Computed values

Mg3 O2 Se1 (space group Cmc2₁) by HSE06 (remark: doubtful: it includes the strain energy of another functional's geometry) → formation energy referenced to the P63mc phases of MgSe and MgO 44.59 meV/atom